Simulation summary

| formula | symmetry | system | method | remark | result |
|---|---|---|---|---|---|
| single interstitial Sb atom in a-Si3N4 | - | q = +3, midgap Fermi level, mean over the most stable site in each supercell | HSE06 on r2SCAN geometries | not checked against measurements; a learned potential made the glass; the guest binds to a flaw of the glass in some cells | incorporation energy relative to an isolated Sb atom 2.13 eV |
| fcc Cu Σ3(112)[1-10] symmetrical tilt grain boundary with O solute | - | most stable solute configuration, Γ = 1/0.63 atoms/nm² | DFT (r2SCAN) | - | d_min(O-Cu) at the O solute 1.95 angstrom; Bader charge of solute O -1.11 e; Voronoi volume of the O solute 9.3 Å^3 |
| diamond cubic Si | Fd-3m | Sn on Si's site next to a vacancy of Si, net spin 2 μB at charge 0 and 1 μB at charge -1 | DFT (r2SCAN) | it has rearranged away from the named sites; the spin is unsure | configuration-coordinate difference ΔQ between the q = 0 and q = -1 equilibrium geometries 0.60 amu^½ Å; max. atomic displacement, 0/-1 0.04 angstrom |
| SiClN(CH3)2* -> SiN(CH3)2* + Cl* on PtSi(011) with Si termination, in the b < a < c setting | - | - | r2SCAN+rVV10//rev-vdW-DF2 | the same calculation in rev-vdW-DF2 missed its lab check | activation barrier relative to the adsorbed reactant 0.88 eV |
| In2O3 (Ia-3) with Ti on 6.25% of the In sites (1.9×10²¹ cm⁻³) | - | periodic array of neutral dopants, site beside 6 O, at the undoped r2SCAN lattice, site symmetry 2, no spin-orbit coupling | LAK on r2SCAN geometries | the same calculation in HSE06 missed its lab check; another form is close in energy, and other methods may prefer it | calculated Eg(doped) − Eg(undoped), taken between host-like band edges 0.170 eV |
| dried amorphous SiO2 with 1.4 × 10¹⁴ free OH/cm² and strained, exposed surface Si | - | reaction [C4H9S]* + Hf(NMe2)4 → NMe2* + [C4H9S]Hf(NMe2)3 (Hf(NMe2)4 = tetrakis(dimethylamido)hafnium) at a full inhibitor layer of butanethiol (bound by BuSH → C4H9S* + H*; 0.7 per nm²), 1.45 nm² supercell | HSE06-D3(BJ)//r2SCAN+rVV10 | not checked against measurements; an unconfirmed saddle; one patch of a glass that a learned potential made; the slab has a lower form | transition-state energy relative to the separated reactants -0.49 eV; barrier height measured from the adsorbed state 1.67 eV |
| interstitial-type H defect near the boundary of non-crystalline Al2O3 on non-crystalline InGaZn4O7 | - | z = 1.2 Å into a-InGaZn4O7 (z = 0 at interface 1), nearest bonded atoms 1 O at q = +1 and 1 In at q = -1, εF = ε_VBM of a-InGaZn4O7, μ set by molecular H2 | HISS | one site in one model; its depth differs with its charge; not checked against measurements | ΔHf (q = +1) -3.24 eV |
| HfCl4/β-Mo2N(001) adsorption system, bare surface | - | not dissociated, surface concentration 0.69E14 cm-2 | r2SCAN+rVV10 | the surface is metastable, as it has a lower form | Bader charge on the adsorbate (net, positive for electron loss) -0.79 e; adsorption-induced work function change 0.25 eV |
| ligand-exchange equilibrium [MoOF2(OH)(H2O)2] + HF ⇌ [MoOF3(H2O)2] + H2O in water | - | - | r2SCAN-D4/SMD//B3LYP-D4 with 12 explicit outer waters | not checked against measurements, and ωB97M-V/SMD's mean absolute error on binding constants is 1.8 log units | log K at 25 °C 2.6 |
| dissociation of adsorbed AlH(Me-amd) into adsorbed AlH and adsorbed Me-amd on Al/Ni-terminated NiAl(110) | - | Me-amd: N,N'-dimethylacetamidinate | harmonic transition-state theory on optB88-vdW//rev-vdW-DF2 | the same calculation in rev-vdW-DF2 missed its lab check on barriers; the saddle has no imaginary mode on a rigid slab | log10(k1/s⁻¹), forward step, T = 200 °C -4.6; log10(k1/s⁻¹), forward step, T = 300 °C -2.1; log10(k1/s⁻¹), forward step, T = 400 °C -0.4; log10 of the site-normalized backward rate constant in s⁻¹ at unit coverages, 300 °C 4.3 |
| the gas-phase ion-pair formation e⁻ + SiF3(OEt) → SiF3⁻ + OEt⁺ (rearranged) + e⁻ | - | - | PBE0-D3(BJ)//ωB97X-D3(BJ) | not checked against measurements | thermochemical reaction threshold ΔE(0 K) 9.20 eV |
| clean (001) face of TiSi2 in the C54 structure | - | surface Si atom (bonded to Ti and 2 Si, and to F and N of the adsorbate; 0.7 Å above the adsorbate-free surface's top heavy atom) beside reacted NF3 (split into N (on Si and Ti), F (on Si) and 2 × F (on Ti)), surface coverage 0.64 nm⁻² | RPBE ΔSCF on r2SCAN+rVV10 geometries | its lab check passed, but had no case like this; the thin slab distorts; the surface is metastable, as it has a lower form; other products may be lower | silicon 2p3/2 electron binding energy below the Fermi level after calibration against a single experimental peak 100.91 eV; XPS chemical shift of Si 2p3/2 from the substrate component 1.83 eV |
| electron-induced heterolytic cleavage SiH3 → SiH2⁺ + H⁻ in the gas phase | - | - | CCSD(T)//ωB97X-D3(BJ) | not checked against measurements | thermochemical reaction threshold ΔE(0 K) 11.31 eV |
| amorphous InGaZnO_x (In/Ga/Zn molar ratio 1/1/4) | - | O atom (bonded to 1 Ga and 2 Zn; to 1 In, 1 Ga and 2 Zn without the defect; 2.91 Å from the defect) at interstitial H (charge -1; as H on metal; nearest metals In at 1.8 Å, In at 2.0 Å, Zn at 3.0 Å, Zn at 3.0 Å and Zn at 3.2 Å) | DFT (r2SCAN) | such values missed their lab check; a learned potential made the glass; usually not the lowest form at this charge; includes a lasting rearrangement of the glass | C_Q(¹⁷O) 3.48 MHz; electric field gradient asymmetry parameter 0.30 |
| gaseous CrF⁻ | - | quintet, anion of: chromium monofluoride | ωB97X-D3(BJ) | - | zero-point energy 0.033 eV; harmonic wave number ν̃_harm 540 cm^-1 |
| perovskite SrTiO3 with 1 Hf for Ti in 4 formula units | - | (001) film at +2% biaxial strain, space group P1, pseudocubic axes a ≤ b | PBEsol on r2SCAN+rVV10 geometries | not checked against measurements; for one orientation of the dopants | mean Z*aa(Sr) 2.57 e; bb component of the Born effective charge tensor averaged over Sr sites 2.57 e; mean strontium Born dynamical charge along c 2.49 e; mean Z*aa(Hf) 6.35 e; bb component of the Born effective charge tensor averaged over Hf sites 6.35 e; mean hafnium Born dynamical charge along c 6.44 e |
| rock salt AlN with Ca on 4.17% of the cation sites and V on 2.08% of the cation sites | - | stress-free, one quasi-random Al45Ca2VN48 cell | r2SCAN+rVV10 | - | mean qB(Al) 2.54 e; mean qB(V) 2.07 e; mean qB(Ca) 1.36 e; mean qB(N) -2.48 e |
| bare Mo(110) | - | Cl atom (in ClMoO2; bonded to Mo) of reacted MoO2Cl2 (split into ClMo (on Mo), 2 × O (on Mo) and Cl (on Mo)), coverage 0.89 per nm² | r2SCAN ΔSCF on r2SCAN+rVV10 geometries | its lab check passed, but had no case like this; other products may be lower; a charge-transfer final state, so the main line may lie higher | chlorine 2p3/2 electron binding energy below the Fermi level after calibration against a single experimental peak 197.76 eV |
| monoclinic ZrO2 | P2_1/c | La substituting for Zr, charge +2, spin 3/2, about C1 symmetry, nucleus: Zr with 7 O at 2.01 to 2.35 Å, 6.66 Å from the atom with the most spin | r2SCAN on HSE06 geometries | a lower, rearranged state exists | ⁹¹Zr quadrupole coupling constant CQ -42.9 MHz; spin-up minus spin-down electron count in the atom's Voronoi cell -0.013 electrons |
| Hf_Zr at the 180° domain wall on (110) in polar orthorhombic Hf0.5Zr0.5O2 (space group Pca2_1) | - | with the tetragonal pattern reversed and the polar layers in register, cations ordered in planes that alternate along c, charge 0, defect at (0, 0.5, 0.5) of the non-polar parent's cell, one defect per 74 Å² of wall, wall moving with oxygen crossing the cation plane | LDA on r2SCAN+rVV10 geometries | not checked against measurements; depends on the cell's width | barrier to the wall stepping through the defect in the more favorable direction 0.279 eV; activation energy of the single wall step that crosses the defect, taken in the harder direction 0.279 eV; overall energy barrier for the domain wall to pass the defect, easier direction 0.279 eV; ΔE_barrier for the DW to pass the defect, overall, harder direction 0.279 eV; domain-wall propagation barrier in the absence of the defect, at equal wall area 0.257 eV |
| delta-Al3Pd2 | P-3m1 | - | r2SCAN with spin–orbit coupling + Boltzmann transport | the same calculation in r2SCAN missed its lab check | phonon-limited electrical resistivity along a at 295 K 5.64 μΩ-cm; ρph along the c axis at 295 K 8.04 μΩ-cm; orientationally averaged phonon-limited resistivity at 295 K 6.27 μΩ-cm |
| amorphous Ga2O3 | - | O atom (bonded to 3 Ga; 3.29 Å from the defect) at interstitial H (charge -1; as H on metal; nearest metals Ga at 1.5 Å, Ga at 3.0 Å, Ga at 3.1 Å, Ga at 3.1 Å and Ga at 3.2 Å) | DFT (r2SCAN) | such values missed their lab check; a learned potential made the glass; usually not the lowest form at this charge | C_Q(¹⁷O) 5.86 MHz; electric field gradient asymmetry parameter 0.47 |
| cleavage of hydrogen from surface-bound CH3C(CH3)C(CH3)CH3, with CH3C(CH2)C(CH3)CH3 and H both staying adsorbed, on RuAl(100) terminated by aluminum | - | - | RPBE//rev-vdW-DF2 | the reactant is unbound in this method, so this means little | activation barrier relative to the adsorbed reactant 0.98 eV |
| Ruddlesden-Popper Sr2TiO4 | - | (001) film at -2% biaxial strain, space group I4/mmm | r2SCAN+rVV10 | not checked against measurements | mean strontium–ligand distance 2.646 angstrom; length of the shortest bond to any strontium atom 2.484 angstrom; effective number of nearest neighbors around Sr 8.8; maximum strontium offset with respect to its site in the ideal structure 0.05 angstrom; mean titanium–ligand distance 1.928 angstrom; length of the shortest bond to any titanium atom 1.899 angstrom |